Calculated properties

Pt3SSe5 in P3m1 by DFT (LDA) => D(E) averaged from about 0.2 eV below to about 0.2 eV above E_F 0.234 states/eV per atom
BaHg in Pm-3m, -1% biaxial strain in the (001) plane by PBE+D4 => D(E) averaged from about 0.2 eV below to about 0.2 eV above E_F 0.692 states/eV per atom, average electron speed at the Fermi level 6.734 10⁵ m/s, strain energy E_s 1.140 meV per atom, mean in-plane stress (negative in compression) -0.516 GPa
CsScCl3 in P63/mmc by DFT-PBEsol => D(E) averaged from about 0.2 eV below to about 0.2 eV above E_F 0.465 states/eV per atom
CoGa2 in P4/mmm by DFT-PBEsol => D(E) averaged from about 0.2 eV below to about 0.2 eV above E_F 0.435 states/eV per atom, average electron speed at the Fermi level 5.262 10⁵ m/s, arithmetic mean of the Voigt and Reuss shear moduli 60.40 GPa, VRH-averaged elastic modulus E 156.9 GPa, elastic constant C11 220.6 GPa, elastic constant C12 50.08 GPa
ZrS2 in P-3m1, at the lattice parameters of TiS2 by PBE+D3(BJ) => D(E) averaged from about 0.2 eV below to about 0.2 eV above E_F 0.116 states/eV per atom
W2O3S3 in Cmmm by DFT-r2SCAN => D(E) averaged from about 0.2 eV below to about 0.2 eV above E_F 0.266 states/eV per atom
bcc Au by LAK => D(E) averaged from about 0.2 eV below to about 0.2 eV above E_F 0.270 states/eV per atom, average electron speed at the Fermi level 14.90 10⁵ m/s
Ca2BiNbO6 in P4/mmm by vdW-DF-C09 => D(E) averaged from about 0.2 eV below to about 0.2 eV above E_F 0.140 states/eV per atom